Simulation summary

Task: estimate the ωB97X-D3(BJ) result for an intermediate of the gas-phase ligand exchange Ir(Me-amd)(CO)2 + SiH3N(CH3)2 → Ir(N(CH3)2)(CO)2 + SiH3N(C(CH3)(NCH3))(CH3) (singlet, with both the old and the new bonds; Me-amd: N,N'-dimethylacetamidinate).
Answer: r(Si–N) for the bond made in the reaction 1.86 Å and Si-N Mayer bond order (bond formed by the reaction) 0.76

Task: estimate the B3LYP-D4/C-PCM result for the first intermediate in the aqueous cleavage of the Si-N bond of SiF2-NH in the ring SiF2NH(SiH2NH)3 (a cluster model of silicon nitride) by OH⁻ (3 further explicit waters, etchant at 1 mol/L, associative path; at this point: adduct).
Answer: d(Si–N) for the bond to the leaving group 1.723 Å, new Si–O bond length 1.888 Å and angle of the new bond relative to the bond to the leaving group 92 °